Calculated properties

Compound	Space group	Functional	Surface energy σ [J/m²]
(211) antiperovskite Rb3AuO surface	-	r²SCAN	0.26
(10-1) ZrNb2C2 surface	No. 15	r²SCAN	1.94